Calculated properties

Task: estimate the DFT (r2SCAN) result for vacant O site in low-density amorphous InGaZnO₄ (mass density 5.53 g/cm³) (N = 168 atoms, sample 5, E_F − E_CBM = 0, with respect to ½O₂) (remark: a learned potential made the glass; not checked against measurements).
Answer: minimum formation energy among the sites for charge 0 2.77 eV